Calculated properties

crystal & case & functional & remark & result \\
\hline
elementary step CpAl(N(CH3)2)2* → CpAl(N(CH3)2)* + N(CH3)2* over NiAl(110) with mixed Al/Ni termination & - & optB88-vdW//rev-vdW-DF2 & the same calculation in rev-vdW-DF2 missed its lab check & activation energy (E_a) relative to the adsorbed reactant state 0.70 eV; saddle-point energy with respect to the gaseous reactant -1.91 eV \\
reaction MoO(PhEt)* → Mo(PhEt)* + O* on Mo(321) & PhEt: ethylbenzene & rev-vdW-DF2 & this method missed its lab check & activation energy (E_a) relative to the adsorbed reactant state 0.97 eV \\
loss of one I atom from adsorbed Al(CH3)I to the surface, forming Al(CH3)* and I*, on Al-terminated CuAl2(001) (θ phase) & - & RPBE//rev-vdW-DF2 & - & activation energy (E_a) relative to the adsorbed reactant state 0.24 eV \\
reaction Ru(C2H5)Cp(CO)2* → Ru(C2H4)Cp(CO)2* + H* on Ru(0001) precovered with 5.0 C2H5 per nm² & in-plane cell area 1.59 nm² & rev-vdW-DF2 & this method missed its lab check on clean surfaces' barriers; the layer rearranges into a higher form than its reference, and a lower one may exist; the search may have missed a lower arrangement of the layer & activation energy (E_a) relative to the adsorbed reactant state 1.12 eV; saddle-point energy with respect to the gaseous reactant -0.01 eV \\
CCHCHCHCCH2CH2CO(ads) → CCHCHCHCCHCH2CO(ads) + H(ads) on the Rh(111) surface & - & rev-vdW-DF2 & this method missed its lab check & activation energy (E_a) relative to the adsorbed reactant state 0.67 eV \\
decomposition of adsorbed SiF2N(CH3)2 to adsorbed SiFN(CH3)2 and adsorbed F on the silicon-terminated (10-11) face of hexagonal MoSi2 & - & rev-vdW-DF2 & this method missed its lab check; the surface itself rearranges; the barrier may be too low, as DFT didn't follow the whole path & activation energy (E_a) relative to the adsorbed reactant state 0.76 eV \\
Ta(CH3O)3(NH2)(ads) → Ta(CH3O)3(ads) + NH2(ads) on ε-TaN(10-11) (N termination) & - & rev-vdW-DF2 & this method missed its lab check & activation energy (E_a) relative to the adsorbed reactant state 0.86 eV \\
splitting of SiF2CH3* into CH3* and SiF2* on the C54-TiSi2(111) surface with silicon as the outermost layer & - & r2SCAN+rVV10//rev-vdW-DF2 & the same calculation in rev-vdW-DF2 missed its lab check & activation energy (E_a) relative to the adsorbed reactant state 0.75 eV \\
reaction MoF* → Mo* + F* on Mo/N-terminated β-Mo2N(001) & - & rev-vdW-DF2 & this method missed its lab check & activation energy (E_a) relative to the adsorbed reactant state 1.07 eV \\
the reaction NH3* → NH2* + H* on Ir(111) precovered with 3.1 acac per nm² & 1.61 nm² cell, acac: acetylacetonate & r2SCAN+rVV10//rev-vdW-DF2 & the same calculation in rev-vdW-DF2 missed its lab check on clean surfaces' barriers; the layer rearranges into a higher form than its reference, and a lower one may exist; the layer has a lower arrangement that the search missed; the layer rearranges into a lower form than its reference; the search may have missed a lower arrangement of the layer & activation energy (E_a) relative to the adsorbed reactant state 1.36 eV \\
the reaction AlH2Cl* → AlH2* + Cl* on Al-terminated Al3Ti(110) & - & r2SCAN+rVV10//rev-vdW-DF2 & the same calculation in rev-vdW-DF2 missed its lab check & activation energy (E_a) relative to the adsorbed reactant state 0.39 eV; saddle-point energy with respect to the gaseous reactant -1.75 eV \\
the reaction Ru(acac)3* → Ru(acac)2* + acac* on Al-terminated RuAl(100) precovered with 1.2 acac per nm² & 1.61 nm² cell, acac: acetylacetonate & RPBE//rev-vdW-DF2 & the path may rise further; only an estimate, as no saddle converged & activation energy (E_a) relative to the adsorbed reactant state 0.22 eV \\
Al(CH2CHCH2)(CH3)* fragmentation step giving Al(CH2CHCH2)* + CH3* on an IrAl(110) slab with an Al/Ir mixed termination & - & RPBE//rev-vdW-DF2 & the saddle has no imaginary mode on a rigid slab & activation energy (E_a) relative to the adsorbed reactant state 1.08 eV \\
surface reaction CH3NCH2* → CH3NCH* + H* on the Si-terminated IrSi(011) surface (axes b < a < c) & - & r2SCAN+rVV10//rev-vdW-DF2 & the same calculation in rev-vdW-DF2 missed its lab check & activation energy (E_a) relative to the adsorbed reactant state 0.39 eV; saddle-point energy with respect to the gaseous reactant -1.61 eV \\
decomposition of adsorbed CH3N(CH2)CH2C(CH3)(O)O to adsorbed CH3N(CH2)CH2 and adsorbed CH3C(O)O on the Cu(111) surface & - & r2SCAN+rVV10//rev-vdW-DF2 & the same calculation in rev-vdW-DF2 missed its lab check & activation energy (E_a) relative to the adsorbed reactant state 0.69 eV \\
the reaction AlH(CH3)F* → AlH(CH3)* + F* on Al-terminated Al3Ta(110) & - & RPBE//rev-vdW-DF2 & the top lies below the separated reactants or products & activation energy (E_a) relative to the adsorbed reactant state 0.56 eV; saddle-point energy with respect to the gaseous reactant -0.89 eV \\